When K3Cu3P2 (Cmcm) is calculated with r2SCAN+rVV10, the net moment is 0.00 μB per atom. When Tl2ZnI4 (P21, no. 4) is calculated with r2SCAN+rVV10, the net moment is 0.00 μB per atom. We ran r2SCAN+rVV10 on In2HfF6 (P-3m1, no. 164) and found that its net moment is 0.00 μB per atom. When LiMnP (P4/nmm, no. 129) is calculated with DFT-r2SCAN, the net moment is 0.00 μB per atom. We ran DFT-r2SCAN on Ca3BiSb (R-3, no. 148) and found that its net moment is 0.00 μB per atom. We ran DFT-r2SCAN on KBiTi2O6 (R3) and found that its net moment is 0.00 μB per atom. We ran r2SCAN+U on Cs2RbFeF6 (Fm-3m, no. 225) (remark: the magnetic order is undecided) and found that its net moment is 0.50 μB per atom. We ran DFT-HSE06 on forsterite (Mg2SiO4) (Pnma, no. 62) and found that its net moment is 0.00 μB per atom. When ordered Cs1.5Rb0.5O (R-3m, no. 166) is calculated with DFT-r2SCAN, the net moment is 0.00 μB per atom. When CaLa3C6 (R3c) is calculated with DFT-r2SCAN, the net moment is 0.00 μB per atom. When HgBr (P-3m1, no. 164) is calculated with r2SCAN+rVV10, the net moment is 0.00 μB per atom. When HP3-SiS2 is calculated with DFT-r2SCAN, the net moment is 0.00 μB per atom. When Ti2MoTc (Fm-3m, no. 225) is calculated with DFT-PBEsol, the net moment is 0.00 μB per atom. When Ba3CuZnSb3 (Amm2, no. 38) is calculated with DFT-r2SCAN, the net moment is 0.00 μB per atom. When Th2B3C2 (Cmmm, no. 65) is calculated with DFT-PBEsol, the net moment is 0.00 μB per atom. When Zr2Bi (I4/mmm) is calculated with r2SCAN+rVV10, the net moment is 0.00 μB per atom.